Within LDA, ZnC2 [P-6m2] is found to have an energy of formation of 0.04 eV per atom.

RbB2F7 [C2, No. 5] was studied in r2SCAN+rVV10, where its energy of formation equals -3.16 eV per atom.

Mg2P [Fm-3m, No. 225] was studied in GGA-PBEsol, where its energy of formation equals -0.30 eV per atom.

Rb2TeI2Cl4 [C2/m, No. 12] was studied in r²SCAN, where its energy of formation equals -1.27 eV per atom.